DFT results

formula & symmetry & case & functional & remark & result \\
\hline
Ca4MgTeS4 & Immm & - & r2SCAN & - & Debye characteristic temperature from elastic data 401.3 K \\
Ta5Rh4Pt(101) slab & P4/mmm, No. 123 & film thickness 5.6 Å & MACE-MPA-0 (machine-learned potential) & - & γ_surf 2.36 J m⁻² \\
Rb2HfClBr5 & I4mm, No. 107 & neutral vacant Rb site, calculated in a cell of 36 atoms & PBEsol & doubtful: the cell's symmetry or starting geometry may have kept it from a lower structure & calculated energy gap between occupied and unoccupied states 0.000 eV \\
Mg3Sc2Ru & P4/mmm, No. 123 & Li on the Mg site (next to 12 Mg), 1 in every 27 substituted & r2SCAN+rVV10 & - & ΔE_sub -0.02 eV \\
Sc2FeIn(110) slab & P4/mmm, No. 123 & film thickness 9.0 Å & LDA & doubtful & average DOS within approximately ±0.2 eV of the Fermi level 1.106 states/eV per atom \\
CoPt2Ni3(010) slab & Cm, No. 8 & film thickness 6.6 Å & r2SCAN+rVV10 & - & magnetic moment per atom 0.95 μB per atom \\
EuH2C2O6 & Amm2, No. 38 & Si on the C site (site 1 of 3), 1 in every 8 substituted & r2SCAN & - & ΔE_sub -1.04 eV \\
Mo3VSe4Te4 & P3m1, No. 156 & - & PBEsol+DMFT & - & largest long-lived d-shell local moment in the paramagnetic state 0.703 μ_B; maximum short-time (τ = 0) d-shell moment 1.948 μ_B \\
MoReS4 & - & sheet & TASK & - & electron affinity 4.27 eV \\
Ca4LaY3Te7S & C2/m, No. 12 & middle dopant–dopant configuration & HSE06 & doubtful: it includes the strain energy of another functional's geometry & E(pair) − E(isolated defects) 0.234 eV \\
TlSbO4(010) slab & Cmmm, No. 65 & film thickness 10.8 Å & HSE06 & doubtful: it includes the strain energy of another functional's geometry & γ_surf 0.40 J m⁻² \\
Sr2Pd2Bi3(100) slab & C2/m, No. 12 & film thickness 15.9 Å & PBEsol & - & calculated VBM–CBM gap 0.00 eV \\
Cd2Zn3S2Se3 & Imm2 & (100) surface, 8.0 Å film & LDA & - & ionisation energy 5.79 eV \\
In4GeS3(100) slab & Pmmn, No. 59 & film thickness 8.3 Å & r2SCAN & - & γ_surf 0.37 J m⁻² \\
Zr3NiCu2Al3 & P-62m & (10-10) surface, 22.5 Å film & HISS & - & work function Φ 3.26 eV \\
SrMg2Pt & Cmcm, No. 63 & - & HSE06 & doubtful: it includes the strain energy of another functional's geometry & formation energy from the elements -0.65 eV/atom \\
InAlAsSb & Pmn21 & (100) surface, 6.5 Å film & HSE06 & - & calculated direct gap Eg,dir 1.761 eV \\
Sr2Zr3O8 & C2/m & (110) surface, 16.9 Å film & LDA & doubtful: it includes the strain energy of another functional's geometry & γ_surf 1.23 J m⁻² \\
ordered Zr0.75Ti0.25O2 & P-43m, No. 215 & N on the O site (4-fold site), N doping level: 12.5% & M08-SO & - & calculated largest spacing between adjacent energy levels near the Fermi level 3.758 eV; calculated energy gap between occupied and unoccupied states 0.000 eV; M_tot per cell 1 μ_B; highest spin moment of any atom 0.580 μ_B \\
Hf2VC3 & I4/mmm, No. 139 & - & r2SCAN+SOC & - & average DOS within approximately ±0.4 eV of the Fermi level 0.388 states/eV per atom \\
Mg2B & P-3m1 & (11-20) surface, 6.3 Å film & PBEsol & - & work function Φ 3.66 eV \\
ScPdZn4 & F-43m, No. 216 & - & HSEsol+SOC & - & average DOS within approximately ±0.4 eV of the Fermi level 0.518 states/eV per atom \\
BaMg5Al2 & Immm & Zn substituting for Al, 1 in 16 & PBEsol & - & ΔE_sub -0.09 eV \\
GaAlSeS & P-3m1, No. 164 & - & r2SCAN+D3(BJ) & - & calculated VBM–CBM gap 1.54 eV \\
Mo2Ru3Co2 & P3m1, No. 156 & Ti on the Mo site (site 1 of 4), Ti doping level: 25% & PBEsol & doubtful & M_tot per cell 4.096 μ_B \\
FeCo5Ni2(100) slab & I4/mmm, No. 139 & film thickness 3.5 Å & r2SCAN+rVV10 & - & work function Φ 4.55 eV \\
SrNbO3 & Pnma & (100) surface, 8.5 Å film & HISS & - & average DOS within approximately ±0.2 eV of the Fermi level 0.219 states/eV per atom \\
Sc2Ni4GaGe3 & P-4m2 & Zn substituting for Ga, 1 in 4 & PBEsol & - & ΔE_sub 0.50 eV \\
TiMnCoGe(110) slab & F-43m, No. 216 & film thickness 4.1 Å & PBEsol & - & γ_surf 2.19 J m⁻² \\
CsCaMnCl6 & C2 & (100) surface, 10.4 Å film & PBEsol & - & magnetic moment per atom 0.44 μB per atom \\
SnZrO3 & R-3, No. 148 & sheet, 2-layer & HSE06 & - & calculated VBM–CBM gap 3.25 eV \\
CaScSe2(10-10) slab & R-3m, No. 166 & film thickness 6.8 Å & PBEsol & - & work function Φ 3.61 eV \\